DFT results

HSE03 gives Fe3PdN (Pm-3m) a calculated VBM–CBM gap of 0.00 eV. r2SCAN meta-GGA gives rhombohedral HgZnSSe (R3m) a calculated VBM–CBM gap of 0.73 eV. PBE+D3(BJ) predicts that KAuO (P63/mmc) has a calculated VBM–CBM gap of 0.00 eV. PBE+D3(BJ) gives hexagonal TaWS4 (P-6m2) ((0001) biaxial strain, ε = +3%) a calculated VBM–CBM gap of 0.00 eV. PBE+D3(BJ) gives orthorhombic ordered Sn0.25Si0.75O2 (Fmm2) a calculated VBM–CBM gap of 3.50 eV. DFT-LDA gives tetragonal HfSnTe4 (I-4) a calculated VBM–CBM gap of 0.22 eV. HSE06@PBE predicts that cubic CsPbI3 (Pm-3m) has a calculated VBM–CBM gap of 1.57 eV. HSE06@PBE predicts that GaP (R-3m) (-1.6% biaxial strain in the (10-10) plane) has a calculated VBM–CBM gap of 1.46 eV. Experiment gives GaP (F-43m) a band gap of 2.3 eV (p-type). DFT (PBE) gives monoclinic TaTiPd2Si4 (Pm) (at p = 5 GPa) a calculated VBM–CBM gap of 0.00 eV. GLLB-SC gives cubic SrTiO3 (Pm-3m) (at p = 3 GPa) a calculated VBM–CBM gap of 3.89 eV. In experiments on SrTiO3 (Pm-3m) at ambient pressure, the band gap is 3.2 eV (298 K). HSE06@PBE predicts that orthorhombic SnHfSiO6 (P222_1) (P2221 configuration, 100% heteroatomic pairs) has a calculated VBM–CBM gap of 5.08 eV. r2SCAN meta-GGA gives Hf3GeO8 (Cmmm) a calculated VBM–CBM gap of 1.94 eV.